Simulation summary

We ran r2SCAN+rVV10 on MgHg₂Se₂S (space group Cmc2₁, #36) and found that its u_rms(Mg) along a at 298 K is 0.141 Å, its rms displacement of Mg along the b axis at 298 K is 0.134 Å, its √⟨u_c²⟩ of Mg at 298 K is 0.131 Å, its u_rms(Hg) along a at 298 K is 0.189 Å, its rms displacement of Hg along the b axis at 298 K is 0.198 Å and its √⟨u_c²⟩ of Hg at 298 K is 0.206 Å.

When InP₃O₉ (space group Cc, #9) is calculated with r2SCAN, the u_rms(In) along a at 298 K is 0.076 Å, the rms displacement of In along the b axis at 298 K is 0.079 Å, the √⟨u_c²⟩ of In at 298 K is 0.078 Å, the u_rms(P) along a at 298 K is 0.078 Å, the rms displacement of P along the b axis at 298 K is 0.078 Å and the √⟨u_c²⟩ of P at 298 K is 0.080 Å.

When Zn2Sn2Sb3P (space group C2) is calculated with r2SCAN+rVV10, the u_rms(Zn) along a at 298 K is 0.120 Å, the rms displacement of Zn along the b axis at 298 K is 0.119 Å, the √⟨u_c²⟩ of Zn at 298 K is 0.120 Å, the u_rms(Sn) along a at 298 K is 0.102 Å, the rms displacement of Sn along the b axis at 298 K is 0.105 Å and the √⟨u_c²⟩ of Sn at 298 K is 0.106 Å.

When Sr2MnHfS5 (space group Cmc21) is calculated with r2SCAN, the u_rms(Hf) along a at 298 K is 0.089 Å, the rms displacement of Hf along the b axis at 298 K is 0.088 Å, the √⟨u_c²⟩ of Hf at 298 K is 0.101 Å, the u_rms(S) along a at 298 K is 0.091 Å, the rms displacement of S along the b axis at 298 K is 0.097 Å and the √⟨u_c²⟩ of S at 298 K is 0.103 Å.

We ran r2SCAN+U on Bi2MnTiO6 (space group R3) and found that its √⟨u_c²⟩ of O at 298 K is 0.095 Å and its u_rms,⊥c(O, 298 K) is 0.101 Å.

When Na₂SO₄-III is calculated with r2SCAN, the u_rms(Na) along a at 298 K is 0.175 Å, the rms displacement of Na along the b axis at 298 K is 0.120 Å, the √⟨u_c²⟩ of Na at 298 K is 0.123 Å, the u_rms(S) along a at 298 K is 0.088 Å, the rms displacement of S along the b axis at 298 K is 0.091 Å and the √⟨u_c²⟩ of S at 298 K is 0.094 Å.

We ran r2SCAN+rVV10 on Zn₃Te₂Se (space group Cc, #9) and found that its u_rms(Zn) along a at 298 K is 0.118 Å, its rms displacement of Zn along the b axis at 298 K is 0.117 Å, its √⟨u_c²⟩ of Zn at 298 K is 0.118 Å, its u_rms(Te) along a at 298 K is 0.101 Å, its rms displacement of Te along the b axis at 298 K is 0.100 Å and its √⟨u_c²⟩ of Te at 298 K is 0.102 Å.

When KSn(SO4)F (space group P-1) is calculated with r2SCAN, the u_rms(S) along a at 298 K is 0.130 Å, the rms displacement of S along the b axis at 298 K is 0.104 Å, the √⟨u_c²⟩ of S at 298 K is 0.133 Å, the u_rms(O) along a at 298 K is 0.160 Å, the rms displacement of O along the b axis at 298 K is 0.150 Å and the √⟨u_c²⟩ of O at 298 K is 0.174 Å.

When YBiSe₃ (space group R3m, #160) is calculated with r2SCAN+rVV10, the √⟨u_c²⟩ of Y at 298 K is 0.106 Å, the u_rms,⊥c(Y, 298 K) is 0.085 Å, the √⟨u_c²⟩ of Bi at 298 K is 0.124 Å, the u_rms,⊥c(Bi, 298 K) is 0.101 Å, the √⟨u_c²⟩ of Se at 298 K is 0.105 Å and the u_rms,⊥c(Se, 298 K) is 0.096 Å.

We ran r2SCAN on alpha-quartz GeO2 (space group P3121) and found that its √⟨u_c²⟩ of Ge at 298 K is 0.077 Å, its u_rms,⊥c(Ge, 298 K) is 0.082 Å, its √⟨u_c²⟩ of O at 298 K is 0.102 Å and its u_rms,⊥c(O, 298 K) is 0.109 Å.

We ran r2SCAN+rVV10 on GdNHBr (space group P6₃mc, #186) and found that its √⟨u_c²⟩ of Br at 298 K is 0.098 Å and its u_rms,⊥c(Br, 298 K) is 0.108 Å.

We ran r2SCAN+rVV10 on Ag₂CdSiTe₂Se₂ (space group C2, #5) and found that its u_rms(Se) along a at 298 K is 0.132 Å, its rms displacement of Se along the b axis at 298 K is 0.144 Å and its √⟨u_c²⟩ of Se at 298 K is 0.143 Å.

When GaAlS₃ (space group Cmc2₁, #36) is calculated with r2SCAN+rVV10, the u_rms(Ga) along a at 298 K is 0.084 Å, the rms displacement of Ga along the b axis at 298 K is 0.114 Å, the √⟨u_c²⟩ of Ga at 298 K is 0.079 Å, the u_rms(Al) along a at 298 K is 0.087 Å, the rms displacement of Al along the b axis at 298 K is 0.103 Å and the √⟨u_c²⟩ of Al at 298 K is 0.088 Å.

When SnGeTe₂ (space group Pm, #6) is calculated with r2SCAN+rVV10, the u_rms(Sn) along a at 298 K is 0.119 Å, the rms displacement of Sn along the b axis at 298 K is 0.116 Å, the √⟨u_c²⟩ of Sn at 298 K is 0.120 Å, the u_rms(Ge) along a at 298 K is 0.133 Å, the rms displacement of Ge along the b axis at 298 K is 0.138 Å and the √⟨u_c²⟩ of Ge at 298 K is 0.128 Å.

When Cu2MgSiSe2S2 (space group C2) is calculated with r2SCAN, the u_rms(S) along a at 298 K is 0.091 Å, the rms displacement of S along the b axis at 298 K is 0.096 Å and the √⟨u_c²⟩ of S at 298 K is 0.097 Å.

When Ge₂B₂O₅ (space group P1, #1) is calculated with r2SCAN, the u_rms(O) along a at 298 K is 0.100 Å, the rms displacement of O along the b axis at 298 K is 0.101 Å and the √⟨u_c²⟩ of O at 298 K is 0.083 Å.

We ran r2SCAN on SrVTeO₆ (space group P312, #149) and found that its √⟨u_c²⟩ of O at 298 K is 0.096 Å and its u_rms,⊥c(O, 298 K) is 0.090 Å.

When CaVF₆ (space group P1̄, #2) is calculated with r2SCAN+U, the u_rms(F) along a at 298 K is 0.172 Å, the rms displacement of F along the b axis at 298 K is 0.172 Å and the √⟨u_c²⟩ of F at 298 K is 0.170 Å.

When CuZnGaSe₃ (space group Cm, #8) is calculated with r2SCAN, the u_rms(Ga) along a at 298 K is 0.097 Å, the rms displacement of Ga along the b axis at 298 K is 0.101 Å, the √⟨u_c²⟩ of Ga at 298 K is 0.102 Å, the u_rms(Se) along a at 298 K is 0.095 Å, the rms displacement of Se along the b axis at 298 K is 0.098 Å and the √⟨u_c²⟩ of Se at 298 K is 0.097 Å.

When MgTi₂VO₆ (space group R3, #146) is calculated with r2SCAN+U, the √⟨u_c²⟩ of O at 298 K is 0.072 Å and the u_rms,⊥c(O, 298 K) is 0.069 Å.

When Mg2RhIrO8 (space group Cmmm) is calculated with r2SCAN, the u_rms(Ir) along a at 298 K is 0.054 Å, the rms displacement of Ir along the b axis at 298 K is 0.056 Å, the √⟨u_c²⟩ of Ir at 298 K is 0.049 Å, the u_rms(O) along a at 298 K is 0.076 Å, the rms displacement of O along the b axis at 298 K is 0.082 Å and the √⟨u_c²⟩ of O at 298 K is 0.070 Å.

When CrP₂Se₆ (space group R3, #146) is calculated with r2SCAN+rVV10, the √⟨u_c²⟩ of Cr at 298 K is 0.121 Å, the u_rms,⊥c(Cr, 298 K) is 0.098 Å, the √⟨u_c²⟩ of P at 298 K is 0.115 Å, the u_rms,⊥c(P, 298 K) is 0.099 Å, the √⟨u_c²⟩ of Se at 298 K is 0.131 Å and the u_rms,⊥c(Se, 298 K) is 0.116 Å.

We ran r2SCAN+rVV10 on BAsO3 (space group P21/c) and found that its u_rms(B) along a at 298 K is 0.097 Å, its rms displacement of B along the b axis at 298 K is 0.101 Å, its √⟨u_c²⟩ of B at 298 K is 0.095 Å, its u_rms(As) along a at 298 K is 0.103 Å, its rms displacement of As along the b axis at 298 K is 0.093 Å and its √⟨u_c²⟩ of As at 298 K is 0.088 Å.

When SrAg₂SnSe₂S₂ (space group C2, #5) is calculated with r2SCAN+rVV10, the u_rms(Sn) along a at 298 K is 0.109 Å, the rms displacement of Sn along the b axis at 298 K is 0.103 Å, the √⟨u_c²⟩ of Sn at 298 K is 0.115 Å, the u_rms(Se) along a at 298 K is 0.134 Å, the rms displacement of Se along the b axis at 298 K is 0.117 Å and the √⟨u_c²⟩ of Se at 298 K is 0.120 Å.

We ran r2SCAN+U on manganite (MnO(OH)) and found that its u_rms(Mn) along a at 298 K is 0.065 Å, its rms displacement of Mn along the b axis at 298 K is 0.075 Å, its √⟨u_c²⟩ of Mn at 298 K is 0.064 Å, its u_rms(O) along a at 298 K is 0.073 Å, its rms displacement of O along the b axis at 298 K is 0.082 Å and its √⟨u_c²⟩ of O at 298 K is 0.073 Å.

When MgV₄O₁₀ (space group Amm2, #38) is calculated with r2SCAN+U, the u_rms(O) along a at 298 K is 0.098 Å, the rms displacement of O along the b axis at 298 K is 0.130 Å and the √⟨u_c²⟩ of O at 298 K is 0.123 Å.

We ran r2SCAN on Na₄BeAlSi₄O₁₂Cl (space group I4̄, #82) and found that its √⟨u_c²⟩ of Si at 298 K is 0.073 Å, its u_rms,⊥c(Si, 298 K) is 0.071 Å, its √⟨u_c²⟩ of O at 298 K is 0.095 Å, its u_rms,⊥c(O, 298 K) is 0.097 Å, its √⟨u_c²⟩ of Cl at 298 K is 0.138 Å and its u_rms,⊥c(Cl, 298 K) is 0.143 Å.

When PbB5O7F3 (space group Cmc21) is calculated with r2SCAN, the u_rms(O) along a at 298 K is 0.073 Å, the rms displacement of O along the b axis at 298 K is 0.148 Å, the √⟨u_c²⟩ of O at 298 K is 0.093 Å, the u_rms(F) along a at 298 K is 0.139 Å, the rms displacement of F along the b axis at 298 K is 0.110 Å and the √⟨u_c²⟩ of F at 298 K is 0.165 Å.

We ran r2SCAN+rVV10 on MgGaAlTe3Se (space group P1) and found that its u_rms(Se) along a at 298 K is 0.118 Å, its rms displacement of Se along the b axis at 298 K is 0.115 Å and its √⟨u_c²⟩ of Se at 298 K is 0.109 Å.

When CsSi(P2O7)F (space group P21) is calculated with r2SCAN, the u_rms(F) along a at 298 K is 0.098 Å, the rms displacement of F along the b axis at 298 K is 0.108 Å and the √⟨u_c²⟩ of F at 298 K is 0.113 Å.

We ran r2SCAN on thenardite-type Ag₂SO₄ and found that its u_rms(O) along a at 298 K is 0.188 Å, its rms displacement of O along the b axis at 298 K is 0.190 Å and its √⟨u_c²⟩ of O at 298 K is 0.143 Å.

We ran r2SCAN+rVV10 on BaSnS₂ (space group Pm, #6) and found that its u_rms(S) along a at 298 K is 0.120 Å, its rms displacement of S along the b axis at 298 K is 0.108 Å and its √⟨u_c²⟩ of S at 298 K is 0.103 Å.